First-principles data

compound & space group & system & functional & remark & result \\
\hline
O monovacancy with additional H and F near the interface of amorphous InGaZnO4 capped with amorphous SiO2 (model 2) & - & a-SiO2 side of interface 1, d = 0.4 Å & r²SCAN & one site in one model; includes a wider rearrangement of the stack; its depth differs with its charge; not checked against measurements & passivation reaction energy (negative if exothermic) exchanging atoms with H2 molecules and F2 molecules, Fermi level at mid-gap of amorphous InGaZnO4 -7.09 eV; passivation reaction energy (negative if exothermic) from HF (Fermi level at mid-gap of amorphous InGaZnO4) -4.27 eV \\
gaseous InOF & - & name: fluorooxoindium & ωB97M-V//ωB97X-D3(BJ) & - & In 5s contribution to the orbital occupied by the extra electron at the optimized anion geometry 53 %; In 5p contribution to the orbital occupied by the extra electron at the optimized anion geometry 18 %; O 2p contribution to the orbital occupied by the extra electron at the optimized anion geometry 12 %; F 2p contribution to the orbital occupied by the extra electron at the optimized anion geometry 10 %; fraction of the relaxed anion's excess-electron orbital outside the occupied free-atom shells 7 %; √⟨r²⟩ of the excess-electron orbital at the anion's equilibrium structure 1.9 Å \\
rock salt-type Al0.75Sc0.25N:B (4.17% of cations) & - & fully relaxed Al34Sc12B2N48 supercell, one special quasi-random structure & r²SCAN+rVV10 & - & effective coordination number (ECN) of Al 5.7; mean bond length at Al sites 2.047 Å; effective coordination number (ECN) of Sc 5.8; mean bond length at Sc sites 2.155 Å; effective coordination number (ECN) of B 3.0; mean bond length at B sites 1.501 Å \\
a-AlOF & - & reaction Al(Me2amd)2* + F* + H(Me2amd)(g) → Al(Me2amd)3* + HF(g) (Me2amd = N,N'-dimethylacetamidinate) at a top Al atom (originally bonded to 4 F and 2 O), 1.39 nm² cell of a rebuilt version of the surface & HSE06-D3(BJ)//r²SCAN+rVV10 & not checked against measurements; a state may be metastable; one site of one small amorphous model & energy change on ligand uptake 1.33 eV \\
4H-SiC(0001), with one H on each top Si atom, after adsorbing 6.1 O per nm² & - & reaction 1/2 O2(g) → O(surface), 0.98 nm^2 surface supercell & HSE06//r²SCAN+rVV10 & r2SCAN+rVV10 missed its lab check on metals; a rebuilt layer, which a real surface needn't reach; on the hexagonally stacked one of this polytype's two terraces; this coverage is unstable against its neighbours, or a lower structure was missed & average reaction energy from zero to this coverage -3.68 eV; incremental reaction energy, averaged from 2.0 per nm² up to this coverage -3.81 eV \\
amorphous 3:1:1 indium-gallium-zinc oxide & - & In atom (bonded to 5 O and 1 H; to 6 O without the defect; 2.01 Å from the defect) at an O vacancy holding one H (charge -1; as H on metal; the missing O was bonded to 2 In and 1 Zn; nearest metals In at 1.6 Å, In at 2.1 Å, In at 2.2 Å, Zn at 2.6 Å and Zn at 3.1 Å) & r²SCAN & not checked against measurements; a learned potential made the glass; it may ionize in a larger cell; metals trap two of the electrons, and in HSE06 such forms are almost never as stable as charge +1; without the cell's charged background, about 0.2 eV higher per unit of positive charge; with the core hole its sign may differ & initial-state In 1s core-level binding energy shift relative to the In average in the defect-free film 0.29 eV; initial-state ΔBE(In 1s) vs. the same atom without the defect 0.83 eV \\
a 5-atom Au cluster on W(110) & - & lowest heaped or upright form & r²SCAN+rVV10 & - & d_min(Au-Au) in the cluster 2.69 Å; shortest adsorbate–W(surface) distance 2.69 Å; Bader charge transfer from the cluster to the support (positive when the cluster loses electrons) -2.10 e; total Hirshfeld spin moment of the cluster 0.0 Bohr magnetons; adhesion energy relative to the free cluster frozen in its supported geometry (positive = bound) 13.09 eV \\
diamond (C) & - & In(C), lowest-energy structure taken separately for each charge & DD-r²SCAN & - & lowest principal value of the force dipole tensor at defect charge q = 0 (positive when it dilates the crystal) 39.6 eV; median of the three elastic dipole tensor eigenvalues for the defect with charge 0 (positive when the crystal tends to expand) 51.3 eV; maximum eigenvalue of the elastic dipole tensor P_ij for q = 0 (positive = expansive) 51.3 eV \\
gas-phase abstraction from TaCl5 by CH3 to form TaCl4 and CH3Cl & - & - & ωB97X-D3(BJ) & - & r(Ta–Cl) of the reacting bond in the first reactant 2.27 Å; first-reactant Mayer bond order for the Ta–Cl bond that undergoes reaction 1.22; Hirshfeld partial charge on the Ta atom of the first reactant 0.61 e \\
OH-terminated m-HfO2(-111) (terminal OH: 2.3 nm⁻², bridging OH: 2.3 nm⁻²) & - & surface Hf atom (bonded to 5 O; 1.6 Å below the adsorbate-free surface's top heavy atom) beside the adsorbed product of the step O-H* + (O)2Hf(NEtMe)2* → (O)3Hf(NEtMe)* + HNEtMe (earlier: Hf(NEtMe)4 binds at O-H and loses NEtMe as HNEtMe, then the grafted group loses NEtMe as HNEtMe to another O-H), at a coverage of 0.76/nm² & HSE06 ΔSCF on r²SCAN+rVV10 geometries & its lab check passed, but had no case like this; its calibration, in a metal, may not carry over; the product may have lower forms; less sure for a transition metal in a compound & Hf 4f7/2 BE (vs. E_vac of the adsorbate-free surface, one-point calibration to experiment) 21.36 eV \\
GaN & P63mc & Mg on Ga's site at the threading edge (a-type) dislocation, Burgers vector 1/3⟨11-20⟩, line along [0001], glide plane (1-100), core structure: 5/7 ring, one defect per 10.4 Å of line & HSE06 on r²SCAN geometries & the same calculation in r2SCAN missed its lab check in Si; an atom probe ranks the edge and mixed cores the other way & E_b to the dislocation, attraction positive, E_F − E_VBM = 51% of E_g, q = 0 at the core and -1 in the bulk 0.99 eV; binding energy to the dislocation in charge state 0 (positive = attractive) 2.52 eV; binding energy to the dislocation in charge state -1 (positive = attractive) 0.81 eV \\
first transition state in the aqueous cleavage of the Si-O bond of Si(OH)3-OZr(OH)3 (a cluster model of a silicate of Zr) by water (helped by H3PO4) & - & 3 further explicit waters, etchant at 1 mol/L, associative path; at this point: Si-O forms & ωB97M-V/SMD//B3LYP-D4 & - & Wiberg bond order (WBO) of the silicon–oxygen bond to the leaving group 0.67; IAO atomic charge at the Si centre 1.91 e; charge of the departing O atom in the intrinsic atomic orbital basis -0.84 e; Wiberg bond index of the forming Si–O bond 0.23 \\
the reaction RhCl(CO)* → RhCl* + CO* on Rh(211) & - & - & rev-vdW-DF2 & this method puts whole depositions too far uphill & ΔE_rxn (species adsorbed separately) -0.15 eV \\
gas-phase reaction VCl3(SH) → VCl3 + SH & - & - & a collision-limit estimate on r²SCAN-D4//PBE0-D3(BJ) & not checked against measurements & maximum possible log10 k∞ at 200 °C, k∞ in s⁻¹ -10.8; maximum possible log10 k∞ at 300 °C, k∞ in s⁻¹ -5.9; maximum possible log10 k∞ at 400 °C, k∞ in s⁻¹ -2.5 \\
a-Ga2O3 & - & O atom (bonded to 3 Ga at 1.81 to 1.88 Å), quenched structure 1, no defects & r²SCAN & such values missed their lab check; a learned potential made the glass & nuclear quadrupole coupling constant C_Q of ¹⁷O 5.07 MHz; asymmetry parameter of the nuclear quadrupole interaction 0.46 \\
180° DW on (10-10) in wurtzite-type Al0.583Mg0.278Ta0.139N & - & IDB* zigzag wall, one random alloy configuration, 216-site supercell & r²SCAN+rVV10 & - & mean Al bond length in the bulk-like region of a domain 1.907 Å; mean Mg bond length in the bulk-like region of a domain 2.066 Å; mean Ta bond length in the bulk-like region of a domain 1.961 Å; mean bond distance around Al atoms at the domain wall 1.903 Å; mean bond distance around Mg atoms at the domain wall 2.070 Å; mean bond distance around Ta atoms at the domain wall 1.992 Å \\